When strontium bismuth bromide (Sr3BiBr3) in #221 is calculated with r²SCAN with spin-orbit coupling, the r2SCAN VBM valley splitting is 0.000 meV.
When strontium tellurite in #161 is calculated with HSE06 hybrid DFT, the computed E_g^dir is 3.85 eV.